PBEsol on HSE06 geometries gives an O vacancy with added N (charge -1; at the interface; nearest its centre are N at 0.0 Å, Hf at 2.1 Å and Hf at 2.1 Å) in a stack of amorphous In2O3 capped with amorphous HfO2 (remark: atoms' shifts narrowly missed their lab check; one small model of the interface) an initial-state O 1s BE shift due to the defect for the atom with the higher of 2 distinct values 3.3 Å from its center of -0.17 eV, an initial-state O 1s binding energy shift due to the defect, for a single atom 3.4 Å from the defect centre of -0.16 eV and an initial-state O 1s binding energy shift due to the defect, for a single atom 3.6 Å from the defect centre of -0.24 eV. r2SCAN ΔSCF on r2SCAN+rVV10 geometries predicts that a C atom (bonded to 3 H and Al) of intact adsorbed AlMe2Cl on partially F-terminated AlN(0001) (three F to every four top Al atoms) (adsorbed at a surface density of 1.00 × 10¹⁴ per cm²) (remark: not checked against measurements; the slab has an unscreened polarization field; at best metastable, as a reacted form is lower; a bond of the surface opens) has a C 1s BE shift from the vapor-phase Me2AlCl value for C with bonds to 3 H and Al of -0.36 eV, an initial-state term of the C 1s core-level shift versus C with 3 H and Al neighbours in AlMe2Cl vapour of 0.46 eV and a ΔBE_final(C 1s) vs. gas-phase AlMe2Cl, C with 3 H and Al neighbours of -0.82 eV. RPBE//r2SCAN+rVV10 gives the reaction O-H* + NiCp2 → O-Ni(C5H5)* + CpH (first ligand exchange) on hydroxylated α-Al2O3(0001), with 15.3 bridging OH per nm² (1.37 nm² cell) (remark: r2SCAN+rVV10 missed its lab check on barriers) an Ea from the adsorbed state of 2.11 eV, an ETS − E(separated reactants) of 2.34 eV, a reverse reaction barrier measured from an intermediate of 0.58 eV and a max(Ej − Ei) over all states i and later states j of the reaction path, including the desorbed state of 2.34 eV. r2SCAN+rVV10 gives a supported Cu_6 cluster on θ-TaN(0001) terminated by a complete NH layer at the next N positions (lowest-lying isomer found, unreacted with the support) (remark: this method missed its lab check; a lower flat form between the capping groups may have been missed; rests on an intact structure that is metastable against reacting with the surface; the program warned about an electronic state; the slab's magnetism may be an artefact; a cluster changed between flat and heaped in this method; an idealized termination) an energy to split into supported clusters of 4 and 2 atoms of 1.52 eV. rev-vdW-DF2 gives an isolated F atom adsorbed on the basal plane of single-layer 1T-HfS2 (remark: not checked against measurements) an adsorption energy relative to the free atom (negative = bound) of -2.930 eV. r2SCAN+rVV10//rev-vdW-DF2 predicts that the reaction Cu(P(CH3)3)(Cp)* → Cu(P(CH3)3)* + (Cp)* on Al-terminated θ-CuAl2(001) precovered with 15.9 Al per nm² (slab cell with a surface area of 1.83 nm²) (remark: the same calculation in rev-vdW-DF2 missed its lab check on clean surfaces' barriers; an adsorbed state may be short-lived; the saddle has no imaginary mode on a rigid slab; the saddle is mainly another motion than the bond's breaking) has an energy barrier for the surface reaction from the adsorbed initial state of 0.20 eV. r2SCAN+rVV10//rev-vdW-DF2 gives the surface reaction HCHO_ads → CH2_ads + O_ads on Mo(110) with 6.2 × 10¹⁴ cm⁻² of preadsorbed I (slab cell with a surface area of 1.12 nm²) (remark: the same calculation in rev-vdW-DF2 missed its lab check on clean surfaces' barriers) an energy barrier for the surface reaction from the adsorbed initial state of 0.37 eV, a reverse barrier referenced to the products adsorbed separately of 2.21 eV and a transition-state energy relative to that on the clean surface, both referenced to the gas phase of 0.97 eV. ωB97M-V/SMD//B3LYP-D4 predicts that breaking of the Si–O bond (Si(OH)2-O in ring Si(OH)2O(SiH2O)3, cluster model of SiO2) by the H2PO4⁻ anion in aqueous solution (3 additional explicit waters, etchant concentration 1 mol/L, associative mechanism, alternative to the lowest-energy path located) (remark: this method missed its lab check) has an effective activation Gibbs energy at 25 °C (maximum rise above the lowest preceding minimum, reactants included) of 74.5 kJ mol⁻¹. PBEsol ΔSCF on r2SCAN+rVV10 geometries gives an O atom (bonded to H, and to Ti of the surface) of intact adsorbed OH on TiN(111), with a full layer of NH in the places of the next N (coverage 1.08 per nm²) (remark: not checked against measurements; an idealized termination; a bond of the surface opens) an O 1s BE shift from O with 2 bonded H neighbors in H2O vapor (WF of the adsorbate-free surface added) of -5.02 eV. rev-vdW-DF2//r2SCAN+rVV10 predicts that WCl5 adsorbed on Si(100)-(2×1) with one NH2 and one H per dimer, all NH2 on the same side of the row (molecular adsorbate, areal density 0.85 nm⁻²) (remark: not checked against measurements; the gap nearly closes, so it's sensitive to the cell and method) has an adsorption energy (negative if bound) of -1.57 eV. r2SCAN+rVV10 gives one S atom on free-standing monolayer 1H-MoS2 with O in place of one S of the upper face (final site for approach from above) a height h relative to the sheet's mid-plane (positive above) of 3.42 Å, a S Bader charge of -0.11 e, a magnetic moment in the PAW sphere of S of 0.00 Bohr magnetons, a shortest distance from the guest S to the sheet's S of 1.92 Å, a maximum displacement magnitude u_max among sheet atoms of 0.05 Å and a total m_spin of 0.00 Bohr magnetons. PBE0-D3(BJ)//ωB97X-D3(BJ) gives gas-phase ligand exchange between BBr3 and Al(C2H5)3 to form BBr2CH2CH3 and Al(C2H5)2Br (remark: not checked against measurements) a molar reaction enthalpy ΔrH at T = 298 K of -137.6 kJ mol⁻¹.